First-principles data

aqueous [Au(C2H4O2)(OH)(H2O)2]²⁺, square planar, singlet, ligand bound by 1 carboxyl O, protonated at carboxyl O; ligand, in any protonation state: acetate
functional: B3LYP-D4/C-PCM with no outer waters
maximum harmonic vibrational wavenumber: 3718 cm⁻¹

tantalum trialuminide(103) surface (space group I4/mmm, no. 139), outer planes as cut: Al/Al/Al/Ta at depths of 0.0/0.6/1.1/1.7 Å, axes: 3.8 × 3.8 × 8.6 Å
functional: optB88-vdW//rev-vdW-DF2
remark: not checked against measurements
work function φ: 4.0 eV
measured: Al3Ta (phase not stated): work function = 3 eV (1500 K, approximate)